Calculated properties

We ran r²SCAN on the (100) surface of Al2 As4 In3 P1 in Imm2 (slab thickness = 4.1 Å) and found that its IP is 5.50 eV.

When a (001) film of Sc6Ag5Sn (about 7 Å thick ({110} on the underlying cubic axes), with Cd for the outermost Ag) is calculated with GGA-PBEsol, the mean density of states in a window of roughly ±0.2 eV centred on EF is 1.242 states/eV per atom.

We ran r²SCAN on neutral antisite In on the Cu sublattice (In_{Cu}) (site 3 of 3) in Zr-Cu-In compound ZrCu9In2 in R-3m (periodic cell with 36 atoms) and found that its mean outward displacement of first-shell atoms from the defect site is 0.091 Å and its largest displacement magnitude among host-lattice atoms is 0.134 Å.

We ran GGA-PBEsol on the Ag-Au-Sn compound Ag2AuSn in Cmcm and found that its heat of formation is -0.02 eV/atom.

When the La-Al-Tl-Sn compound La3Al3TlSn2 in Cm is calculated with GGA-PBEsol, the mean density of states in a window of roughly ±0.4 eV centred on EF is 0.409 states/eV per atom and the mixing enthalpy with respect to C2/m La3Tl4Sn2 and C2/m La3Al4Sn2 is 22.35 meV atom⁻¹.

When Al3 As3 In1 P1 in R3m is calculated with PET-OMAD-S (machine-learned potential), the heat of formation is -0.38 eV/atom.

We ran GGA-PBEsol on the (10-10) surface of ScCoGe (scandium cobalt germanide) in P-62m (slab thickness = 5.5 Å) and found that its net magnetization is 0.16 μ_B/atom.

We ran MACE-MPA-0 (machine-learned potential) on the (100) surface of HfCoGe (hafnium cobalt germanide) in Pnma (slab thickness = 9.6 Å) and found that its surface energy γ is 2.19 J m⁻².

We ran HSE on Cu substituting for Ru (site 1 of 4) in Ru7Ir3 in P-6m2 (4.76% Cu) and found that its mean density of states in a window of roughly ±0.4 eV centred on EF is 0.676 states/eV per atom.

When the (001) surface of Sc2RhGeSi in C2/m (8.4 Å film) is calculated with HSE, the mean density of states in a window of roughly ±0.2 eV centred on EF is 0.317 states/eV per atom.

We ran TM on In substituting for Pd (13-fold site) in Zr3Pd2Zn in P4mm (1 in 8) (remark: doubtful: it includes the strain energy of another functional's geometry) and found that its ΔE_sub is 1.25 eV.

When the (101) surface of SrScAs (strontium scandium arsenide) in P4/nmm (slab thickness = 11.6 Å) is calculated with DFT-LDA, the mean density of states in a window of roughly ±0.2 eV centred on EF is 0.992 states/eV per atom.

When the Rh-Co compound Rh7Co2 in P-31m is calculated with GGA-PBEsol (remark: not the ground state), the net magnetization is 0.44 μ_B/atom.

When O substituting for N in Ga3AlN3P in R3m (1 in 12) is calculated with PBEsol+D3(BJ) (remark: doubtful), the total magnetic moment per cell is 0.005 Bohr magnetons and the largest on-site spin moment is 0.001 Bohr magnetons.

We ran r²SCAN on the Pd-Cu-Ga compound Pd3CuGa2 in Ibam and found that its unit-cell parameter a is 5.118 Å, its b is 13.15 Å, its lattice parameter c is 5.202 Å, its volumetric mass density is 9.911 g/cm³, its mean nearest-neighbor separation is 2.494 Å and its minimum interatomic distance is 2.473 Å.

We ran r²SCAN on the (11-20) surface of MgHfAs2 (magnesium hafnium arsenide) in R3m (slab thickness = 5.7 Å) and found that its surface energy γ is 1.19 J m⁻².

We ran HSE on a neutral Zn vacancy (V_{Zn}) (next to 2 Pd and 8 Zn) in Zr-Pd-Zn compound ZrPdZn11 in P-1 (periodic cell with 26 atoms) and found that its mean density of states in a window of roughly ±0.4 eV centred on EF is 0.290 states/eV per atom.

We ran HSE on Al substituting for Pb in Zr5Pb3Sb in P63/mcm (1 in 12) and found that its ΔE_sub is 0.02 eV.

We ran r²SCAN on a (001) film of IrNiO4 (iridium nickel oxide) (approximately 10 Å thick, indexed in the ordered unit cell, with N on the outermost O sites) (remark: doubtful) and found that its work function Φ is 5.89 eV.

We ran MACE-MPA-0 (machine-learned potential) on the U-Pd-Pt-In compound U3PdPt2In3 in P-6 and found that its vt (polycrystal) is 1.555 km s⁻¹ and its Debye temperature (elastic) is 186.3 K.

When As2 S3 Sb4 Se6 in P-1 is calculated with r2SCAN+D3(BJ), the threshold energy for strong absorption (10 per micrometer) is 1.298 eV, the reflectance R at λ = 589 nm is 53.22 %, the refractive index at 589 nm is 4.929, the k at 589 nm is 2.645, the refractive index at 193 nm is 1.028 and the k at 193 nm is 1.667.

When an Al substitutional on Hg (Al_{Hg}) (site 2 of 4) in MgCd2Hg4Te7 (magnesium cadmium mercury telluride) in P1 (on 1 of 8 sublattice sites) is calculated with MACE-MPA-0 (machine-learned potential), the ΔE_sub is -0.25 eV.

We ran GGA-PBEsol on a Ge substitutional on Si (Ge_{Si}) in strontium disilicide (SrSi2) in P4332 (on 1 of 16 sublattice sites) and found that its ΔE_sub is -0.06 eV.

When Hf2NbC3 in I4/mmm is calculated with GGA-PBEsol, the mean density of states in a window of roughly ±0.2 eV centred on EF is 0.240 states/eV per atom, the VRH shear modulus G is 210.4 GPa, the isotropic Young's modulus in the Voigt–Reuss–Hill (VRH) scheme is 503.8 GPa, the C11 is 544.2 GPa, the C12 is 173.8 GPa and the C13 is 109.4 GPa.